1. baddeleyite (zirconium oxide), C_i, charge +4, atom: Zr with 7 O at 2.00 to 2.54 Å and 1 C at 2.76 Å, 2.8 Å from the defect: r²SCAN ΔSCF (remark: such values missed their lab check, which had only other elements) Zr 3d core-level shift (CLS) referenced to the ideal bulk crystal 0.99 eV, initial-state Zr 3d binding-energy shift with respect to the pristine crystal 0.97 eV, core-hole screening component of the zirconium 3d XPS chemical shift vs. the defect-free crystal 0.02 eV